DFT results

Within PBEsol+DMFT, Ag2Cu3Ru in P3m1 is found to have a largest long-lived d-shell local moment in the paramagnetic state of 0.431 Bohr magnetons, a highest instantaneous on-site magnetic moment of the d electrons of 1.581 Bohr magnetons and a quasiparticle mass renormalization of 1.321.
Within PBEsol+DMFT, Li3Nb2Pt in Pmm2 is found to have a largest long-lived d-shell local moment in the paramagnetic state of 0.300 Bohr magnetons, a highest instantaneous on-site magnetic moment of the d electrons of 1.874 Bohr magnetons and a quasiparticle mass renormalization of 1.178.